Simulation summary

[optB86b-vdW on r2SCAN geometries] MoSi2 [I4/mmm], Ag at an interstitial site (Ag_i) (remark: not checked against measurements; may not be converged with the cell's size): impurity formation energy of Ag with μ_Ag = E_bulk(Ag) = 6.20 eV
[optB86b-vdW on r2SCAN geometries] TiN [Fm-3m], Pt on Ti's site, rich limits set by the pure elements or spontaneous vacancies, ignoring other compounds (remark: not checked against measurements): solution energy of Pt under Ti-rich conditions, relative to bulk Pt = 6.53 eV, solution energy of Pt under N-rich conditions, relative to bulk Pt = 4.02 eV
[PBEsol on r2SCAN geometries] TiSi2 [Fddd], Fe atom occupying a Si lattice site (Fe_Si), rich conditions defined by equilibrium with the elemental solids or by vacancy formation energies falling to zero, other intermetallic or compound phases disregarded (remark: not checked against measurements): solution energy of Fe under Ti-rich conditions, relative to bulk Fe = 0.71 eV, solution energy of Fe under Si-rich conditions, relative to bulk Fe = 1.72 eV
[r2SCAN] TiAl3 [I4/mmm], H trapped at a vacancy of Ti, H next to 1 Ti and 3 Al, including the vacancy's formation, H taken from H2 gas, removed Ti referred to the pure element (remark: not checked against measurements; a site further from the vacancy may bind it more): solution energy without ZPE correction = 2.94 eV, zero-point-corrected energy of solution ΔE_sol = 2.97 eV
[r2SCAN+rVV10 on r2SCAN geometries] extra Cu atom in phosphosilicate glass with one P to eight Si, q = 0, average of the lowest-energy sites of the cells (remark: not checked against measurements; the glass is a bond-switching model): E_sol vs. bulk Cu = 2.86 eV, solution energy relative to a free Cu atom = -1.28 eV
[r2SCAN] RuAl [Pm-3m], Mn atom occupying a Ru lattice site (Mn_Ru) (remark: not checked against measurements): E_sol(Mn), μ_Mn = E_bulk(Mn), μ_Ru = E_bulk(Ru) = 0.00 eV
[PBE0-D3(BJ) on r2SCAN+rVV10 geometries] amorphous phase of SiO2, one triplet O2 molecule, most stable site in a single supercell, center 3.03 Å from the nearest unperturbed host atom, shortest guest–host distance d(O–O) = 3.00 Å (remark: not checked against measurements; a learned potential made the glass; the search can miss sites where the gas takes an electron or reacts): solution energy E_sol (gas-phase reference, negative = bound) = -0.18 eV
[HSE06 on r2SCAN geometries] an extra Cu atom in amorphous SiBCN with 8% H, charge +1, Fermi level at mid-gap, mean over cells' lowest sites (remark: not checked against measurements; the glass is a bond-switching model; the guest binds to a flaw of the glass in some cells; the glass settled further in some cells): solution energy relative to a free Cu atom = -2.74 eV
[r2SCAN] NiSi [Pnma], Y atom occupying a Ni lattice site (Y_Ni), rich conditions defined by equilibrium with the elemental solids or by vacancy formation energies falling to zero, other intermetallic or compound phases disregarded (remark: not checked against measurements): solution energy of Y under Ni-rich conditions, relative to bulk Y = 3.46 eV, solution energy of Y under Si-rich conditions, relative to bulk Y = 2.52 eV
[r2SCAN] interstitial Sr in amorphous SiO2, q = 0, average of the lowest-energy sites of the cells (remark: not checked against measurements; a learned potential made the glass): E_sol vs. bulk Sr = -0.68 eV, solution energy relative to a free Sr atom = -2.51 eV
[r2SCAN+rVV10 on rescaled r2SCAN geometries] CuAl2 [I4/mcm], O at an interstitial site (O_i), lowest-energy site, O coordinated by 4 Al, relative to gas-phase O2 (remark: not checked against measurements): solution energy without ZPE correction = -4.12 eV, heat of solution with the ZPE correction calculated in r2SCAN = -4.09 eV
[RPBE on r2SCAN geometries] Al3Sc [Pm-3m], Cu on Sc's site (remark: not checked against measurements): E_sol(Cu), μ_Cu = E_bulk(Cu), μ_Sc = E_bulk(Sc) = 2.33 eV
[r2SCAN on r2SCAN+rVV10 geometries] amorphous Zr2Al2O7, one H2O molecule, at one cell's lowest site, centred 2.06 Å from the nearest atom of the undisturbed glass, closest contact H to O 1.32 Å (remark: not checked against measurements; a learned potential made the glass; bonds of the glass change; for the intact gas, which may also react with the glass): solution energy E_sol (gas-phase reference, negative = bound) = -0.47 eV
[r2SCAN] Ni3Al [Pm-3m], O at an interstitial site (O_i), lowest-energy site, O coordinated by 4 Ni and 2 Al, relative to gas-phase O2 (remark: not checked against measurements; run without spin, though r2SCAN would give the crystal moments): solution energy without ZPE correction = -0.41 eV, zero-point-corrected energy of solution ΔE_sol = -0.38 eV
[r2SCAN on r2SCAN+rVV10 geometries] organosilicate glass (SiCOH) with two methyl groups to three Si (modelled as Si27C18O45H54), one CO2 molecule, at one cell's lowest site, centred 2.54 Å from the nearest atom of the undisturbed glass, closest contact O to H 2.63 Å (remark: not checked against measurements; the glass is a bond-switching model): solution energy E_sol (gas-phase reference, negative = bound) = -0.21 eV
[DD-PBE0 on r2SCAN geometries] an extra Sb atom in fluorosilicate glass (SiOF) with 7% F, charge -1, Fermi level at mid-gap, mean over cells' lowest sites (remark: not checked against measurements; the glass is a bond-switching model): solution energy relative to a free Sb atom = 3.56 eV
[RPBE on r2SCAN geometries] WC [P-6m2], Mn on C's site, rich limits set by the pure elements or spontaneous vacancies, ignoring other compounds (remark: not checked against measurements): solution energy of Mn under W-rich conditions, relative to bulk Mn = 4.78 eV, solution energy of Mn under C-rich conditions, relative to bulk Mn = 5.18 eV
[rev-vdW-DF2 on r2SCAN+rVV10 geometries] amorphous SiOCN with 11% H (modelled as Si40O40N18C10H14), one triplet O2 molecule, at one cell's lowest site, centred 2.77 Å from the nearest atom of the undisturbed glass, closest contact O to H 2.52 Å (remark: not checked against measurements; the glass is a bond-switching model; the search can miss sites where the gas takes an electron or reacts): solution energy E_sol (gas-phase reference, negative = bound) = -0.27 eV
[RPBE on r2SCAN geometries] interstitial Mo in amorphous Ru70Ta30, inserted into the largest voids, then relaxed, average over sites (remark: not checked against measurements; a learned potential made the glass): E_sol vs. bulk Mo = 0.24 eV
[RPBE on r2SCAN geometries] TaC [Fm-3m], Al atom occupying a Ta lattice site (Al_Ta) (remark: not checked against measurements): E_sol(Al), μ_Al = E_bulk(Al), μ_Ta = E_bulk(Ta) = 1.58 eV
[rev-vdW-DF2 on r2SCAN+rVV10 geometries] organosilicate glass (SiCOH) with one methyl group to three Si (modelled as Si30C10O55H30), one CO2 molecule, at one cell's lowest site, centred 2.32 Å from the nearest atom of the undisturbed glass, closest contact O to H 2.48 Å (remark: not checked against measurements; the glass is a bond-switching model): solution energy E_sol (gas-phase reference, negative = bound) = -0.34 eV
[r2SCAN] interstitial Cu in amorphous Y2Si2O7, defect charge -1, E_F at mid-gap, mean over cells (lowest-energy site in each) (remark: not checked against measurements; a learned potential made the glass; the glass settled further in some cells): E_sol vs. bulk Cu = 3.27 eV, solution energy relative to a free Cu atom = -0.63 eV
[r2SCAN on r2SCAN+rVV10 geometries] amorphous SiBCN network in which 8% of the atoms are hydrogen (simulation cell Si28B24N54C8H10), one He atom, guest in the most stable position of one cell, its centre 3.08 Å from the nearest atom of the empty glass, nearest guest–host pair He–H at 3.08 Å (remark: not checked against measurements; the glass is a bond-switching model): solution energy E_sol (gas-phase reference, negative = bound) = 0.00 eV
[HSE06 on r2SCAN geometries] an extra Cu atom in amorphous SiO2 of ordinary density, built by bond switching, charge +1, Fermi level at mid-gap, mean over cells' lowest sites (remark: not checked against measurements; the glass is a bond-switching model): solution energy relative to a free Cu atom = -1.62 eV